crystal; system; functional; remark; result
bare AlN(101̄0) surface; ordered monolayer of the carboxylic acid C12H22O2 (R-COOH → RCOO* + H*, R = undec-10-enyl, H* on a surface anion), 4.32 molecules/nm², 2 per cell; rev-vdW-DF2; not checked against measurements; "monolayer formation energy per molecule from the uncoated substrate and the vapor (negative values favorable) -4.73 eV; monolayer formation energy per unit area from the uncoated surface and the gas (negative if favourable) -20.4 eV/nm²"
β-Si₃N₄(0001) with 6.0 NH₂/nm² and 6.0 NH/nm²; band of the symmetric N-H stretch of weakly hydrogen-bonded NH2 bonded to Si (2 modes per cell) at the reacting site after the step N-H* + SiPh(OMe)3 → N-SiPh(OMe)2* + MeOH, simulation cell of 1.5 nm²; rev-vdW-DF2; the product may have lower forms; average length of the bonds undergoing the stretching vibration 1.023 Å
am-Ga₂O₃; "O atom (bonded to 3 Ga; 3.42 Å from the defect) at an O vacancy holding two H (charge +2; as one H on metal and a hydroxyl; the missing O was bonded to 3 Ga; nearest metals Ga at 1.9 Å, Ga at 2.3 Å, Ga at 2.5 Å, Ga at 2.7 Å and Ga at 2.9 Å)"; r²SCAN; "not checked against measurements; a learned potential made the glass; without the cell's charged background, about 0.2 eV higher per unit of positive charge; with the core hole its sign may differ"; "initial-state contribution to the O 1s binding energy shift from the average over O atoms in the defect-free film 0.16 eV; defect-induced initial-state shift in the O 1s binding energy of the same atom -0.07 eV"
silicon (Si); substitutional Sr dopant (SrSi), q = +1, S = 1/2, Sr relaxed off-site, no electron-phonon scattering, defect density 1e20 cm⁻³; HSE06 (partly with r²SCAN force constants) + T-matrix and Boltzmann transport; "the same calculation in r2SCAN missed its lab check on dopants that give free carriers; leaves out scattering by the defect's spin or reorientation; rough, as its spin state depends on the k-points; rough, as an atom is too loosely held to be harmonic"; "mean phonon-defect scattering rate at 1 THz (mass perturbation only) 0.13 ns⁻¹; mean phonon-defect scattering rate at 1.5 THz (mass perturbation only) 0.82 ns⁻¹; mean phonon-defect scattering rate at 2 THz (mass perturbation only) 3.7 ns⁻¹; mean phonon-defect scattering rate at 3 THz (mass perturbation only) 100 ns⁻¹; mean phonon-defect scattering rate at 4 THz (mass perturbation only) 92 ns⁻¹; mean phonon-defect scattering rate at 6 THz (mass perturbation only) 48 ns⁻¹"